At the HSE06 hybrid DFT level, La₂MgNbO₆ in R-3, no. 148 shows a magnitude of the largest Nb magnetic moment within atomic spheres of 0.42 μB.
At the HSE06 hybrid DFT level, Cl₃CuFRb₂ in Amm2, no. 38 shows a magnitude of the largest Cu magnetic moment within atomic spheres of 0.67 μB.
According to HSE06 hybrid DFT, Ba₂NaO₆Os in Fm-3m, no. 225 has a magnitude of the largest Os magnetic moment within atomic spheres of 0.43 μB.
According to HSE06 hybrid DFT, iron cobaltite in Imma, no. 74 has a magnitude of the largest Fe magnetic moment within atomic spheres of 4.03 μB, a magnitude of the largest Co magnetic moment within atomic spheres of 2.46 μB and a magnitude of the largest O magnetic moment within atomic spheres of 0.16 μB.